Relaxed structures from a DFT study of Zn on Ge's site at the perfect screw dislocation in Ge (Fd-3m)

They can include metastable forms and reference structures, such as a clean host or a free molecule. Learned potentials proposed many of the starting structures, and made any amorphous part.

The defect in the dipole's cell (Ge575Zn), relaxed in r2SCAN:
576
Lattice="21.2816 -19.7002 2.0054 20.7081 19.7002 -2.014 0 0 16.0607" pbc="T T T"
Ge 30.176 10.245 -1.001
Ge 27.841 9.472 -0.776
Ge 13.865 6.905 -0.663
Ge 13.869 9.365 -0.732
Ge 25.53 6.188 -0.565
Ge 16.186 10.209 -0.59
Ge 23.176 10.285 -0.572
Ge 16.182 12.672 -0.558
Ge 25.486 13.59 -0.611
Ge 18.554 6.14 -0.494
Ge 20.87 6.982 -0.483
Ge 20.857 9.444 -0.53
Ge 23.165 12.749 -0.52
Ge 18.497 13.511 -0.479
Ge 18.587 3.68 -0.344
Ge 18.472 15.973 -0.34
Ge 20.778 16.824 -0.317
Ge 20.713 19.281 -0.058
Ge 14.189 -0.474 0.049
Ge 16.447 0.378 -0.033
Ge 40.802 0.403 -0.002
Ge 5.834 0.472 0.085
Ge 30.14 0.472 0.341
Ge 25.768 -3.659 0.409
Ge 14.114 -2.939 0.378
Ge 5.711 2.921 0.375
Ge 36.073 3.645 0.408
Ge 28.082 -2.803 0.538
Ge 33.787 2.745 0.559
Ge 8.043 3.673 0.63
Ge 11.834 -3.876 0.669
Ge 8.044 6.153 0.732
Ge 11.826 -6.298 0.751
Ge 30.467 -6.963 0.862
Ge 31.357 6.961 0.882
Ge 10.36 9.422 1.006
Ge 31.36 9.425 0.956
Ge 9.472 -6.992 1.085
Ge 10.358 6.954 1.089
Ge 32.782 -6.158 1.22
Ge 29.003 6.27 1.22
Ge 12.696 10.192 1.233
Ge 32.764 -3.678 1.271
Ge 29 3.847 1.289
Ge 26.679 10.288 1.282
Ge 26.673 12.757 1.343
Ge 7.062 -2.776 1.438
Ge 12.75 2.799 1.402
Ge 15.05 6.106 1.392
Ge 17.36 9.404 1.434
Ge 24.351 9.47 1.417
Ge 15.008 13.489 1.438
Ge 15.069 3.643 1.548
Ge 22.044 6.168 1.532
Ge 17.369 6.942 1.487
Ge 24.362 7.008 1.453
Ge 19.678 10.244 1.477
Ge 19.666 12.705 1.522
Ge 21.98 13.547 1.512
Ge 4.747 -3.64 1.559
Ge 35.094 -2.92 1.575
Ge 26.719 2.914 1.59
Ge 10.752 -0.568 1.677
Ge 19.764 2.858 1.698
Ge 22.071 3.705 1.674
Ge 21.948 16.006 1.659
Ge 35.004 -0.458 1.867
Ge 26.626 0.449 1.925
Ge 17.541 -0.452 2.035
Ge 24.373 -0.399 2.003
Ge 2.287 0.44 1.985
Ge 12.968 0.37 1.964
Ge 19.843 0.401 1.982
Ge 37.315 0.374 1.996
Ge 6.972 -0.341 2.114
Ge 20.036 -16.84 2.277
Ge 22.341 -15.984 2.297
Ge 22.243 -3.696 2.305
Ge 17.597 -2.911 2.282
Ge 24.548 -2.845 2.347
Ge 22.321 -13.524 2.436
Ge 19.96 -6.995 2.444
Ge 15.289 -3.754 2.387
Ge 37.26 2.826 2.359
Ge 4.541 3.742 2.388
Ge 17.664 -12.753 2.481
Ge 24.635 -12.683 2.512
Ge 17.656 -10.294 2.535
Ge 24.636 -10.221 2.546
Ge 19.971 -9.454 2.489
Ge 15.302 -6.214 2.529
Ge 22.273 -6.154 2.452
Ge 15.351 -13.595 2.58
Ge 26.962 -6.916 2.617
Ge 10.623 -2.895 2.617
Ge 12.987 -9.502 2.741
Ge 26.952 -9.376 2.686
Ge 12.988 -7.049 2.745
Ge 29.318 -3.638 2.673
Ge 32.559 3.647 2.663
Ge 29.298 -6.113 2.808
Ge 9.198 3.009 2.763
Ge 32.548 6.111 2.816
Ge 30.079 0.608 2.936
Ge 9.101 0.599 3.047
Ge 30.177 10.262 3.02
Ge 33.98 -7.054 3.222
Ge 8.299 -6.133 3.164
Ge 30.203 3.013 3.224
Ge 11.548 6.115 3.167
Ge 8.313 -3.657 3.283
Ge 31.637 -2.883 3.324
Ge 11.55 3.643 3.314
Ge 27.846 7.023 3.284
Ge 13.865 9.394 3.29
Ge 27.844 9.482 3.271
Ge 13.872 6.928 3.359
Ge 16.187 10.216 3.425
Ge 23.172 10.276 3.441
Ge 25.482 13.577 3.392
Ge 18.547 6.131 3.519
Ge 25.526 6.2 3.46
Ge 20.863 6.974 3.529
Ge 20.853 9.436 3.482
Ge 16.178 12.678 3.457
Ge 23.163 12.738 3.491
Ge 18.493 13.517 3.537
Ge 36.272 -3.748 3.576
Ge 3.543 -2.837 3.628
Ge 16.263 2.818 3.615
Ge 25.545 3.739 3.59
Ge 38.583 -2.909 3.689
Ge 23.239 2.894 3.706
Ge 18.575 3.669 3.667
Ge 18.467 15.98 3.679
Ge 20.774 16.827 3.703
Ge 38.545 -0.449 3.944
Ge 27.965 -0.333 3.88
Ge 3.377 -0.392 3.983
Ge 21 -0.42 4.024
Ge 16.308 0.37 3.991
Ge 23.278 0.439 3.995
Ge 33.976 0.372 4.008
Ge 40.842 0.403 3.994
Ge 20.701 19.282 3.99
Ge 13.987 -0.488 4.099
Ge 5.635 0.459 4.065
Ge 23.519 -16.806 4.278
Ge 18.862 -16.026 4.322
Ge 18.767 -3.729 4.306
Ge 21.073 -2.876 4.281
Ge 31.752 -0.559 4.285
Ge 18.792 -6.188 4.445
Ge 25.753 -3.636 4.419
Ge 14.111 -2.939 4.392
Ge 5.71 2.923 4.391
Ge 36.067 3.641 4.431
Ge 18.837 -13.564 4.467
Ge 25.807 -13.5 4.522
Ge 21.152 -12.718 4.456
Ge 21.145 -10.256 4.498
Ge 23.463 -9.414 4.539
Ge 16.478 -7.027 4.525
Ge 23.459 -6.95 4.485
Ge 28.07 -2.775 4.533
Ge 14.169 -12.785 4.632
Ge 16.482 -9.487 4.559
Ge 25.778 -6.105 4.58
Ge 11.778 -3.689 4.646
Ge 33.749 2.798 4.581
Ge 28.127 -12.683 4.696
Ge 14.167 -10.33 4.701
Ge 28.13 -10.225 4.709
Ge 7.988 3.86 4.684
Ge 11.782 -6.17 4.753
Ge 8 6.28 4.763
Ge 30.468 -6.979 4.883
Ge 31.358 6.952 4.889
Ge 30.458 -9.442 4.961
Ge 10.363 9.431 5.021
Ge 31.357 9.418 4.968
Ge 9.466 -6.97 5.112
Ge 10.354 6.97 5.097
Ge 32.823 -6.291 5.216
Ge 29.037 6.163 5.245
Ge 32.826 -3.868 5.284
Ge 29.046 3.69 5.34
Ge 12.693 10.209 5.272
Ge 26.659 10.315 5.299
Ge 7.073 -2.818 5.419
Ge 12.762 2.76 5.45
Ge 15.05 6.089 5.405
Ge 17.361 9.401 5.448
Ge 24.344 9.472 5.435
Ge 26.656 12.772 5.365
Ge 22.035 6.172 5.547
Ge 17.368 6.935 5.504
Ge 24.349 7.011 5.471
Ge 19.68 10.242 5.491
Ge 19.67 12.706 5.534
Ge 15.011 13.488 5.462
Ge 21.988 13.55 5.525
Ge 4.753 -3.661 5.561
Ge 35.107 -2.937 5.593
Ge 26.716 2.92 5.602
Ge 15.078 3.62 5.57
Ge 9.067 0.551 5.691
Ge 19.754 2.86 5.711
Ge 22.061 3.712 5.689
Ge 21.958 16.012 5.671
Ge 35.177 -0.471 5.934
Ge 26.819 0.468 5.898
Ge 17.534 -0.455 6.004
Ge 6.853 -0.39 5.979
Ge 24.504 -0.386 6.004
Ge 19.815 0.403 5.975
Ge 37.439 0.372 6.009
Ge 12.85 0.324 6.131
Ge 2.291 0.437 6.056
Ge 20.048 -16.842 6.289
Ge 22.352 -15.992 6.31
Ge 22.253 -3.685 6.323
Ge 17.587 -2.911 6.289
Ge 15.282 -3.758 6.406
Ge 24.564 -2.835 6.373
Ge 37.276 2.818 6.369
Ge 4.54 3.742 6.402
Ge 22.329 -13.531 6.451
Ge 17.659 -12.756 6.5
Ge 24.642 -12.689 6.528
Ge 19.971 -9.452 6.507
Ge 19.964 -6.991 6.463
Ge 15.3 -6.218 6.536
Ge 22.28 -6.147 6.47
Ge 15.342 -13.596 6.604
Ge 17.653 -10.294 6.552
Ge 24.635 -10.229 6.561
Ge 26.954 -6.947 6.627
Ge 9.198 2.876 6.631
Ge 12.98 -9.497 6.727
Ge 26.96 -9.413 6.694
Ge 12.979 -7.036 6.711
Ge 29.272 -3.658 6.668
Ge 32.511 3.633 6.714
Ge 29.277 -6.129 6.818
Ge 10.625 -3.023 6.779
Ge 32.526 6.108 6.836
Ge 31.716 -0.613 6.922
Ge 30.174 10.25 7.032
Ge 10.721 -0.612 7.064
Ge 8.278 -6.129 7.19
Ge 31.625 -3.024 7.213
Ge 11.527 6.11 7.174
Ge 33.974 -7.034 7.287
Ge 8.274 -3.658 7.332
Ge 11.509 3.636 7.297
Ge 27.837 7.034 7.254
Ge 13.87 9.361 7.297
Ge 27.837 9.484 7.259
Ge 30.193 2.884 7.361
Ge 13.865 6.902 7.366
Ge 16.186 10.208 7.44
Ge 25.486 13.591 7.421
Ge 18.554 6.14 7.538
Ge 25.525 6.195 7.467
Ge 20.869 6.982 7.549
Ge 20.857 9.444 7.501
Ge 23.175 10.285 7.459
Ge 16.182 12.671 7.475
Ge 23.165 12.749 7.511
Ge 36.273 -3.753 7.601
Ge 3.564 -2.84 7.634
Ge 16.282 2.826 7.643
Ge 25.543 3.736 7.609
Ge 18.497 13.51 7.551
Ge 38.579 -2.91 7.715
Ge 23.234 2.893 7.712
Ge 18.587 3.68 7.689
Ge 18.471 15.97 7.694
Ge 20.778 16.823 7.713
Ge 33.843 0.307 7.893
Ge 38.531 -0.455 8.007
Ge 3.52 -0.391 8.007
Ge 20.981 -0.419 8.012
Ge 27.847 -0.389 8.019
Ge 16.446 0.379 8.002
Ge 23.281 0.435 7.962
Ge 40.812 0.404 8.03
Ge 20.716 19.28 7.976
Ge 14.188 -0.473 8.082
Ge 5.837 0.472 8.115
Ge 23.515 -16.804 8.305
Ge 18.87 -16.023 8.332
Ge 18.76 -3.724 8.318
Ge 21.066 -2.875 8.293
Ge 30.06 0.561 8.281
Ge 25.757 -3.659 8.439
Ge 14.114 -2.938 8.41
Ge 5.713 2.921 8.405
Ge 36.066 3.614 8.437
Ge 18.841 -13.564 8.48
Ge 25.81 -13.499 8.547
Ge 21.154 -12.72 8.466
Ge 21.145 -10.26 8.512
Ge 16.467 -7.028 8.54
Ge 23.456 -6.958 8.501
Ge 18.783 -6.186 8.46
Ge 16.474 -9.491 8.575
Ge 23.462 -9.418 8.553
Ge 25.775 -6.122 8.595
Ge 28.076 -2.817 8.586
Ge 33.752 2.747 8.567
Ge 14.149 -12.78 8.651
Ge 14.148 -10.309 8.713
Ge 11.834 -3.875 8.702
Ge 8.044 3.673 8.66
Ge 28.122 -12.663 8.762
Ge 28.127 -10.209 8.755
Ge 11.826 -6.296 8.783
Ge 8.043 6.153 8.763
Ge 30.463 -6.968 8.897
Ge 31.356 6.962 8.916
Ge 30.462 -9.435 8.978
Ge 10.358 9.423 9.037
Ge 31.36 9.426 8.987
Ge 9.472 -6.988 9.118
Ge 10.357 6.954 9.119
Ge 32.781 -6.172 9.245
Ge 29 6.273 9.245
Ge 32.769 -3.697 9.346
Ge 28.998 3.852 9.324
Ge 12.696 10.191 9.259
Ge 26.678 10.29 9.318
Ge 12.75 2.8 9.433
Ge 15.049 6.107 9.423
Ge 24.35 9.472 9.45
Ge 26.672 12.759 9.377
Ge 7.062 -2.776 9.469
Ge 17.369 6.943 9.518
Ge 24.361 7.01 9.487
Ge 17.359 9.404 9.465
Ge 19.677 10.244 9.508
Ge 15.006 13.489 9.47
Ge 21.979 13.547 9.543
Ge 4.747 -3.64 9.591
Ge 35.101 -2.937 9.613
Ge 26.717 2.916 9.616
Ge 15.069 3.644 9.58
Ge 22.044 6.169 9.564
Ge 19.665 12.705 9.554
Ge 10.752 -0.567 9.709
Ge 19.765 2.859 9.731
Ge 22.072 3.707 9.709
Ge 21.946 16.006 9.691
Ge 34.98 -0.487 9.935
Ge 24.386 -0.396 10.025
Ge 2.289 0.439 10.016
Ge 12.967 0.371 9.997
Ge 19.844 0.403 10.018
Ge 37.3 0.365 10.015
Ge 26.647 0.451 9.95
Ge 17.542 -0.451 10.069
Ge 6.972 -0.34 10.146
Ge 20.038 -16.84 10.31
Ge 22.342 -15.984 10.328
Ge 22.244 -3.696 10.335
Ge 17.597 -2.911 10.313
Ge 15.289 -3.754 10.418
Ge 24.55 -2.843 10.382
Ge 37.25 2.815 10.397
Ge 4.541 3.741 10.418
Ge 22.321 -13.525 10.468
Ge 17.654 -12.769 10.512
Ge 24.634 -12.684 10.543
Ge 19.966 -9.461 10.519
Ge 19.958 -6.999 10.473
Ge 22.272 -6.156 10.483
Ge 15.334 -13.614 10.608
Ge 17.648 -10.305 10.565
Ge 24.635 -10.223 10.577
Ge 26.959 -6.921 10.65
Ge 15.301 -6.214 10.56
Ge 10.622 -2.894 10.648
Ge 26.95 -9.378 10.716
Ge 29.324 -3.648 10.715
Ge 32.551 3.622 10.708
Ge 12.987 -9.502 10.772
Ge 12.989 -7.049 10.776
Ge 29.294 -6.12 10.842
Ge 9.198 3.01 10.794
Ge 32.548 6.095 10.844
Ge 30.149 0.566 10.895
Ge 9.1 0.6 11.079
Ge 30.179 10.259 11.053
Ge 8.298 -6.132 11.196
Ge 30.199 2.974 11.238
Ge 11.546 6.117 11.198
Ge 33.978 -7.056 11.254
Ge 8.312 -3.656 11.315
Ge 11.55 3.645 11.345
Ge 27.854 7.012 11.32
Ge 13.862 9.4 11.321
Ge 27.846 9.475 11.302
Ge 31.633 -2.872 11.359
Ge 13.87 6.933 11.39
Ge 25.481 13.578 11.425
Ge 18.547 6.132 11.55
Ge 25.53 6.197 11.49
Ge 20.853 9.438 11.514
Ge 16.186 10.217 11.456
Ge 23.172 10.277 11.473
Ge 16.175 12.678 11.49
Ge 23.162 12.739 11.523
Ge 36.267 -3.75 11.627
Ge 16.264 2.819 11.646
Ge 25.554 3.737 11.623
Ge 20.863 6.975 11.561
Ge 18.49 13.519 11.568
Ge 38.577 -2.91 11.721
Ge 3.542 -2.836 11.659
Ge 23.247 2.892 11.737
Ge 18.576 3.67 11.699
Ge 18.463 15.98 11.711
Ge 20.77 16.827 11.733
Ge 28.01 -0.337 11.887
Ge 38.527 -0.452 11.976
Ge 3.376 -0.391 12.014
Ge 16.307 0.371 12.023
Ge 23.302 0.436 12.027
Ge 40.828 0.399 12.019
Ge 20.69 19.283 12.017
Ge 13.987 -0.488 12.131
Ge 21.016 -0.419 12.054
Ge 33.915 0.319 12.063
Ge 5.634 0.459 12.097
Ge 23.518 -16.807 12.309
Ge 18.77 -3.729 12.337
Ge 21.077 -2.876 12.313
Ge 18.853 -16.032 12.352
Ge 25.763 -3.636 12.449
Ge 14.111 -2.939 12.423
Ge 31.682 -0.591 12.372
Ge 5.709 2.923 12.422
Ge 18.832 -13.57 12.498
Ge 21.147 -12.722 12.485
Ge 21.143 -10.259 12.529
Ge 23.458 -6.952 12.515
Ge 18.792 -6.19 12.476
Ge 36.049 3.626 12.469
Ge 25.807 -13.502 12.553
Ge 16.48 -9.492 12.59
Ge 23.46 -9.416 12.569
Ge 16.478 -7.03 12.554
Ge 25.777 -6.106 12.612
Ge 28.081 -2.779 12.576
Ge 33.735 2.76 12.629
Ge 14.166 -12.795 12.665
Ge 28.126 -12.684 12.726
Ge 14.166 -10.337 12.73
Ge 28.128 -10.227 12.74
Ge 11.778 -3.69 12.677
Ge 7.988 3.861 12.716
Ge 11.782 -6.171 12.784
Ge 7.999 6.281 12.794
Ge 30.466 -6.979 12.92
Ge 31.366 6.936 12.924
Ge 30.455 -9.442 12.992
Ge 31.359 9.407 12.997
Ge 9.466 -6.972 13.143
Ge 10.353 6.972 13.128
Ge 10.362 9.434 13.053
Ge 32.82 -6.292 13.242
Ge 32.809 -3.875 13.327
Ge 29.051 6.132 13.273
Ge 12.691 10.216 13.305
Ge 26.662 10.31 13.329
Ge 29.068 3.649 13.387
Ge 15.048 6.093 13.436
Ge 26.656 12.768 13.395
Ge 7.071 -2.817 13.451
Ge 12.761 2.761 13.48
Ge 17.368 6.937 13.534
Ge 24.354 7.008 13.502
Ge 17.36 9.402 13.478
Ge 24.345 9.47 13.465
Ge 19.679 10.243 13.522
Ge 15.009 13.49 13.493
Ge 4.752 -3.66 13.593
Ge 35.087 -2.927 13.632
Ge 26.728 2.912 13.633
Ge 15.078 3.622 13.599
Ge 22.038 6.171 13.577
Ge 19.669 12.707 13.564
Ge 21.986 13.551 13.555
Ge 9.067 0.551 13.722
Ge 19.758 2.859 13.741
Ge 22.065 3.71 13.719
Ge 21.956 16.013 13.7
Ge 26.871 0.463 13.933
Ge 17.539 -0.456 14.032
Ge 35.13 -0.464 14.023
Ge 6.852 -0.388 14.011
Ge 24.542 -0.387 14.035
Ge 19.823 0.402 14.002
Ge 37.403 0.364 14.035
Ge 2.283 0.437 14.085
Ge 12.849 0.324 14.161
Ge 20.041 -16.846 14.32
Ge 22.346 -15.996 14.339
Ge 17.589 -2.912 14.318
Ge 15.283 -3.759 14.435
Ge 22.26 -3.685 14.353
Ge 24.574 -2.837 14.405
Ge 37.269 2.813 14.405
Ge 4.537 3.741 14.432
Ge 22.325 -13.536 14.48
Ge 17.654 -12.761 14.531
Ge 19.969 -9.454 14.537
Ge 19.965 -6.992 14.493
Ge 22.281 -6.147 14.5
Ge 15.337 -13.609 14.637
Ge 24.638 -12.694 14.557
Ge 17.652 -10.298 14.583
Ge 24.631 -10.236 14.591
Ge 15.301 -6.22 14.566
Ge 26.952 -9.421 14.725
Ge 12.979 -7.039 14.741
Ge 26.95 -6.958 14.655
Ge 29.301 -3.666 14.698
Ge 9.197 2.876 14.662
Ge 12.98 -9.502 14.757
Ge 10.624 -3.023 14.809
Ge 32.507 3.605 14.771
Ge 29.263 -6.132 14.852
Zn 31.702 -0.587 14.925
Ge 32.531 6.085 14.872
Ge 10.72 -0.612 15.094
Ge 8.278 -6.13 15.22
Ge 31.623 -2.945 15.218
Ge 11.527 6.111 15.204
Ge 33.97 -7.026 15.319
Ge 11.509 3.636 15.327
Ge 27.846 7.018 15.281
Ge 8.273 -3.659 15.362
Ge 30.193 2.811 15.421
Ge 36.268 -3.75 15.628
Ge 25.549 3.728 15.638
Ge 38.573 -2.908 15.745
Ge 3.562 -2.839 15.665
Ge 16.282 2.826 15.671
Ge 23.238 2.89 15.742
Ge 38.519 -0.451 16.029
Ge 3.516 -0.39 16.036
Ge 20.99 -0.42 16.039
Ge 33.74 0.306 15.986
Ge 23.294 0.43 15.986
Ge 27.888 -0.356 16.086
Ge 23.512 -16.805 16.334
Ge 18.762 -3.723 16.347
Ge 21.069 -2.876 16.322
Ge 18.862 -16.024 16.361
Ge 18.841 -13.565 16.51
Ge 21.153 -12.72 16.495
Ge 21.146 -10.26 16.542
Ge 23.457 -6.958 16.532
Ge 18.784 -6.186 16.49
Ge 25.808 -13.5 16.577
Ge 16.474 -9.491 16.606
Ge 23.461 -9.418 16.582
Ge 16.468 -7.029 16.57
Ge 25.776 -6.123 16.622
Ge 14.149 -12.783 16.684
Ge 14.148 -10.313 16.743
Ge 28.12 -12.663 16.793
Ge 28.127 -10.209 16.784
Ge 30.462 -9.431 17.011
